Simulation summary

GGA-PBEsol predicts that AgGeF6 (P-1) has a D(E) averaged from about 0.2 eV below to about 0.2 eV above EF of 0.627 states/eV per atom. GGA-PBEsol predicts that Ru4IrNi3 (Fmm2) (-3% isotropic strain within the (010) plane) has a D(E) averaged from about 0.2 eV below to about 0.2 eV above EF of 1.348 states/eV per atom, an E_strained − E_unstrained of 42.64 meV per atom and a mean in-plane stress σ∥ (positive = tensile) of -18.70 GPa. GGA-PBE gives Pt6CuSi (P4/mmm) (1.5 GPa) a D(E) averaged from about 0.2 eV below to about 0.2 eV above EF of 0.885 states/eV per atom. TPSS gives TaNb3VN5 (R3m) (at 8 GPa) a D(E) averaged from about 0.2 eV below to about 0.2 eV above EF of 0.521 states/eV per atom. r²SCAN predicts that LaFe2P2 (I4/mmm) (+1.6% biaxial strain in the (001) plane) has a D(E) averaged from about 0.2 eV below to about 0.2 eV above EF of 0.642 states/eV per atom. GGA-PBEsol gives Fe3Co (Cmmm) a D(E) averaged from about 0.2 eV below to about 0.2 eV above EF of 0.891 states/eV per atom, an average vF of 3.173 10⁵ m/s, a spin polarization near the Fermi level of -6.33 % and a largest on-site spin moment of 2.405 Bohr magnetons. GGA-PBE gives YTe (P-6m2) (cell parameters taken from ZrTe) a D(E) averaged from about 0.2 eV below to about 0.2 eV above EF of 1.223 states/eV per atom and an average vF of 2.850 10⁵ m/s. DFT-LDA gives GdRh3B (Pm-3m) (-1.2% uniaxial deformation along [001]) a D(E) averaged from about 0.2 eV below to about 0.2 eV above EF of 0.684 states/eV per atom, a spin polarization near the Fermi level of -0.04 % and a largest on-site spin moment of 6.909 Bohr magnetons. revPBE predicts that PdPtSn2 (Pmn21) has a D(E) averaged from about 0.2 eV below to about 0.2 eV above EF of 0.280 states/eV per atom. GGA-PBEsol predicts that ordered VS1.5Se0.5 (P3m1) has a D(E) averaged from about 0.2 eV below to about 0.2 eV above EF of 0.647 states/eV per atom, a spin polarization near the Fermi level of -19.49 % and a largest on-site spin moment of 0.562 Bohr magnetons. GGA-PBE predicts that a two-dimensional (2D) nanosheet of HfMoS4 has a D(E) averaged from about 0.2 eV below to about 0.2 eV above EF of 0.525 states/eV per atom. vdW-DF-cx gives a two-dimensional (2D) nanosheet of TiSe2 (biaxial in-plane strain ε = -3%) a D(E) averaged from about 0.2 eV below to about 0.2 eV above EF of 0.325 states/eV per atom, an E_strained − E_unstrained of 15.41 meV per atom and an average in-plane stress σ2D (+ tensile, − compressive) of -2.477 N/m. GGA-PBEsol predicts that CsAsTe2 (P4/mbm) has a D(E) averaged from about 0.2 eV below to about 0.2 eV above EF of 0.703 states/eV per atom. LAK gives ordered Ta0.5Nb0.5ZrSi2 (Pmmm) (2.5 GPa) a D(E) averaged from about 0.2 eV below to about 0.2 eV above EF of 0.402 states/eV per atom. Measurements on Fe0.5Ni0.5 (alloy, Fm-3m) find an ordered moment of 2.54 μB (single crystal, for Fe, 300 K, disordered, neutron scattering). GGA-PBEsol predicts that NiFe (R-3m) has a D(E) averaged from about 0.2 eV below to about 0.2 eV above EF of 0.906 states/eV per atom, an average vF of 3.426 10⁵ m/s, a spin polarization near the Fermi level of -57.81 % and a largest on-site spin moment of 2.504 Bohr magnetons. DFT-LDA predicts that Li2RhGa (F-43m) (-3% isotropic strain within the (001) plane) has a D(E) averaged from about 0.2 eV below to about 0.2 eV above EF of 0.322 states/eV per atom and an average vF of 7.667 10⁵ m/s. r²SCAN predicts that ordered PtGe0.5Si0.5 (P21/m) (+0.5% isotropic strain within the (001) plane) has a D(E) averaged from about 0.2 eV below to about 0.2 eV above EF of 0.228 states/eV per atom. rSCAN gives fcc Pt a D(E) averaged from about 0.2 eV below to about 0.2 eV above EF of 1.768 states/eV per atom and an average vF of 4.188 10⁵ m/s. GGA-PBE gives SnIn2S2Te2 (I-4m2) (cell parameters taken from SnBi2S2Te2) a D(E) averaged from about 0.2 eV below to about 0.2 eV above EF of 0.317 states/eV per atom. AM05 gives γ-TiCu a D(E) averaged from about 0.2 eV below to about 0.2 eV above EF of 0.592 states/eV per atom and an average vF of 3.785 10⁵ m/s. WC gives tetragonal WSi2 (I4/mmm) (-3.6% isotropic strain within the (001) plane) a D(E) averaged from about 0.2 eV below to about 0.2 eV above EF of 0.113 states/eV per atom, an E_strained − E_unstrained of 61.77 meV per atom and a mean in-plane stress σ∥ (positive = tensile) of -21.63 GPa. GGA-PBE gives BC8 Sn (+2% uniaxial deformation along [001]) a D(E) averaged from about 0.2 eV below to about 0.2 eV above EF of 0.291 states/eV per atom. BLYP gives CoPd2Ni (P4/mmm) a D(E) averaged from about 0.2 eV below to about 0.2 eV above EF of 1.580 states/eV per atom, a spin polarization near the Fermi level of -82.94 % and a largest on-site spin moment of 1.949 Bohr magnetons. r²SCAN gives LaYTi2O6 (P4/mmm) a D(E) averaged from about 0.2 eV below to about 0.2 eV above EF of 0.393 states/eV per atom.